Computed values

[r2SCAN shifted to the HSE06 gap] YbCO3 (space group Pmmn): refractive index at 589 nm (along a) = 1.96, refractive index at 589 nm (along b) = 2.10, refractive index at 589 nm (along c) = 2.09
[r2SCAN+rVV10 shifted to the HSE06 gap] IrCl6F2 (space group P21/c): refractive index at long wavelengths = 2.38, electronic permittivity = 5.66, refractive index at 589 nm = 2.49, birefringence at long wavelengths = 1.117, birefringence at 589 nm = 1.221, onset of direct absorption at 1 per μm = 1.72 eV
[r2SCAN+rVV10] C38H24Co2N6O10 (space group P-1): hole mass (at 5° from [111]) = 45 m_e
[HSE] ordered PrOI0.5Br0.5 (space group P4mm) (remark: 4f levels left out): calculated band gap = 4.89 eV